Calculated properties

a-InGaZnO4 model prepared by cooling at 3 K/ps, O atom (bonded to 2 In, 1 Ga and 1 Zn at 1.85 to 2.46 Å), defect-free, quenched sample 8
functional: HSE06 on r2SCAN geometries
remark: such values missed their lab check; a learned potential made the glass
¹⁷O QCC (C_Q): 4.69 MHz